At the TPSS level, Pt2NbTaS6Se2 (Cm, No. 8) (remark: doubtful: it includes the strain energy of another functional's geometry) shows a formation energy from the elements of -0.54 eV atom⁻¹.
According to SevenNet-l3i5+D3(BJ) (machine-learned potential), BaZrF6 (barium fluorozirconate) (Cmme, No. 67) has a formation energy from the elements of -3.89 eV atom⁻¹.